formula; symmetry; functional; E_f [eV/atom]
Lu3LaB; Pm-3m; LDA; 0.04